Simulation summary

Task: estimate the LAK on r²SCAN geometries result for an O atom (bonded to 4 Ga; 2.64 Å from the defect) at interstitial H (charge -1; as H on metal; nearest metals Ga at 1.6 Å, Ga at 1.9 Å, Ga at 2.9 Å, Ga at 3.0 Å and Ga at 3.4 Å) in glassy Ga₂O₃ (remark: such values missed their lab check; a learned potential made the glass; usually not the lowest form at this charge; includes a lasting rearrangement of the glass; the sign means little, as η is near 1).
Answer: ¹⁷O NMR quadrupolar coupling parameter C_Q 1.79 MHz

Q: What does r²SCAN-D4/SMD//B3LYP-D4 give for Si-N bond breaking by OH⁻(aq) in SiCN modeled as a SiF₃-NHSi(CH₃)₃ cluster (3 further explicit waters, etchant at 1 mol/L, associative path) (remark: this method missed its lab check)?
A: The relative Gibbs energy of the pre-reactive complex (25 °C, separated reactants as zero) is 26.0 kJ/mol, the Gibbs free energy difference ΔG at 25 °C of transition state 1 (Si-O formation accompanied by H transfer) with respect to the sum of the isolated reactants is 28.8 kJ/mol, the G(first intermediate, adduct) − G(separated reactants) at 25 °C is -60.2 kJ/mol, the free energy of the hydrogen-transfer transition state TS2 with respect to the isolated reactants at 25 °C is -20.6 kJ/mol, the ΔG of the second intermediate vs. separated reactants (adduct, 25 °C) is -26.7 kJ/mol and the G(INT3, adduct) − G(separated reactants) at 25 °C is -40.0 kJ/mol.

Q: What does RPBE give for indium grain-boundary diffusion along the CSL Σ5 (310)[001] symmetric tilt boundary in face-centred cubic rhodium (remark: the same calculation in r2SCAN missed its lab check)?
A: The substitutional indium energy relative to the most stable indium state there is 0.00 eV, the energy difference between the substitutional In–vacancy pair on Rh sites and the most stable state of In there is 0.86 eV and the E(In interstitial or interstitialcy) − E(most stable In state there) is 0.85 eV.

Task: estimate the ωB97X-D3(BJ) result for the bimolecular gas-phase insertion step GeH₂ + NbF₅ → Nb(GeH₂F)F₄.
Answer: length of the reacting Nb–F bond in the first reactant 1.87 angstrom, Mayer bond order of the reacting Nb-F bond in the first reactant 0.93 and Hirshfeld atomic charge on niobium in reactant 1 1.16 e

Task: estimate the LAK on r²SCAN geometries result for a Zn atom (bonded to 4 O; 3.69 Å from the defect) (the lower in coupling of 2 such) at an O vacancy holding one H (charge -1; as H on metal; the missing O was bonded to 2 In and 2 Zn; nearest metals Zn at 1.8 Å, Zn at 2.0 Å, In at 2.3 Å, In at 2.7 Å and Zn at 3.4 Å) in amorphous In-Zn oxide (In:Zn = 1:5) (remark: such values missed their lab check; a learned potential made the glass; it may ionize in a larger cell; metals trap two of the electrons, and in HSE06 such forms are almost never as stable as charge +1).
Answer: ⁶⁷Zn NQCC (C_Q) 15.6 MHz

Q: What does rev-vdW-DF2 give for the reaction Ir(C2H4)2(acac)* → Ir(C2H4)(acac)* + C2H4* on Ir(211) precovered with 2.2 B per nm² (1.82 nm² cell, acac: acetylacetonate) (remark: DFT didn't follow the whole path)?
A: The d(Ir–C) at the transition state for the bond being cleaved is 2.11 angstrom, the modulus of the imaginary harmonic frequency of the transition structure on a rigid slab is 288 1/cm, the net Bader charge on the adsorbate in the activated complex is -0.09 e and the zero-point vibrational energy correction to the forward reaction barrier is -0.02 eV.

Q: What does LAK on r²SCAN geometries give for an O atom (bonded to 2 In and 1 Ga; 2.85 Å from the defect) at interstitial H (charge -1; as H on metal; nearest metals Zn at 1.7 Å, In at 1.8 Å, Ga at 2.8 Å, In at 3.3 Å and In at 3.4 Å) in amorphous InGaZnO_x (In/Ga/Zn molar ratio 4/1/1) (remark: such values missed their lab check; a learned potential made the glass; usually not the lowest form at this charge)?
A: The ¹⁷O NMR quadrupolar coupling parameter C_Q is 4.67 MHz.

Task: estimate the HSE06 on r²SCAN geometries result for an In atom (neighbours O at 2.10, 2.10, 2.15, 2.27, 2.34 and 2.34 Å; nearest metal Zn at 2.89 Å; 3.76 Å from the defect) at interstitial H (charge +1; as a hydroxyl; nearest metals Zn at 2.5 Å, Ga at 2.5 Å, Zn at 2.5 Å, In at 2.7 Å and In at 2.7 Å) in amorphous InGaZnO_x (In/Ga/Zn molar ratio 2/1/2) (remark: such values missed their lab check, which had only other elements; a learned potential made the glass; includes a lasting rearrangement of the glass).
Answer: QCC C_Q for In-115 -290 MHz and electric-field-gradient (EFG) asymmetry η 0.59

Q: What does LAK on r²SCAN geometries give for GaSb (space group F-43m) doped with Si to 1.1×10²¹ cm⁻³ (6.25% substitution of Sb) (periodic array of neutral dopants, at the undoped r2SCAN+rVV10 lattice, no spin-orbit coupling) (remark: not checked against measurements)?
A: The Fermi-surface band velocity as a fraction of the undoped band's, corrected for folding by the dopant superlattice is 0.99, the spectral weight retained by the unfolded band at EF is 99 %, the Si contribution to the band at the Fermi level is 2.7 % and the fraction of the band on the replaced host atom prior to doping, at the Fermi surface is 4.7 %.

Task: estimate the ωB97X-D3(BJ) result for the reactant complex of the gas-phase protolysis NbCl5 + CH3CH2OH → Nb(CH3CH2O)Cl4 + HCl (singlet).
Answer: H–Cl separation for the bond created by the reaction 2.52 angstrom and Mayer bond order (MBO) of the H–Cl bond created during the reaction 0.00

Task: estimate the DFT-r2SCAN result for the V_Rh–Ar complex in cubic AlRh (Pm3̄m, no. 221) (Ar next to 8 Al and 6 Rh, including the vacancy's formation, Ar taken from Ar gas, removed Rh referred to the pure element) (remark: not checked against measurements).
Answer: solution energy without ZPE correction 9.15 eV and heat of solution with zero-point correction 9.19 eV

Q: What does DFT-HSE06 give for P on the Ga site (P_Ga) in cubic GaP (charge +1, spin 1/2, about C3v symmetry, nucleus: P with 3 Ga at 2.34 to 2.35 Å and 1 P at 2.57 Å, with the most spin) (remark: the isotropic part lacks core polarization)?
A: The eigenvalue of A(³¹P) closest to zero is 540 MHz, the ³¹P principal hyperfine coupling constant (intermediate in magnitude) is 540 MHz and the ³¹P HFC Azz (principal value of largest magnitude) is 935 MHz.

Task: estimate the ωB97X-D3(BJ) result for gaseous Ge(Me-amd)2⁻ (doublet, rearranged, anion of: bis(N,N'-dimethylacetamidinato)germanium) (remark: the ion is at best metastable).
Answer: minimum Ge-N distance 1.959 angstrom

Task: estimate the DFT-PBEsol result for the band of the symmetric C-H stretch of CH2 bonded to two C (one mode per cell) at the reacting site before the step O-Ru(EtCp)* + N2H4 → O-Ru(NHNH2)* + EtCpH (earlier: Ru(EtCp)(dmpd) binds at O-H and loses dmpd as Hdmpd; dmpd = 2,4-dimethylpentadienyl) on α-cristobalite SiO2(101) with 4.9 single silanols per nm² (1.6 nm² cell) (remark: not checked against measurements; another conformer than in r2SCAN+rVV10; rough, from few k-points).
Answer: IR intensity per cell summed over both in-plane directions 16 km/mol

Q: What does harmonic transition-state theory on r²SCAN+rVV10//rev-vdW-DF2 give for the reaction Ru(PhEt)(chd)* → Ru(chd)* + PhEt* on Ru(10-11) (PhEt: ethylbenzene, chd: 1,3-cyclohexadiene) (remark: the same calculation in rev-vdW-DF2 missed its lab check on barriers; an adsorbed state has a lower form, perhaps behind a barrier; the path may rise further; only an estimate, as no saddle converged)?
A: The log10 of the forward rate coefficient in s⁻¹ at 200 °C is 4.9, the log10 of the forward rate coefficient in s⁻¹ at 300 °C is 6.3 and the log10 of the forward rate coefficient in s⁻¹ at 400 °C is 7.3.

Task: estimate the DFT-HSE06 result for a C-for-O substitution (C_O) in m-ZrO₂ (on the O site with 3 Zr neighbours at a mean 2.09 Å, net spin 1 μB at charge +1 and 0 μB at charge 0, in a metastable form at charge 0) (remark: one charge is never the lowest (negative U); such energies were too low in their lab check).
Answer: vertical PL energy, conduction band electron captured by the defect at q = +1 0.79 eV and E_opt (vertical), electron photoionization to the conduction band from charge 0 2.87 eV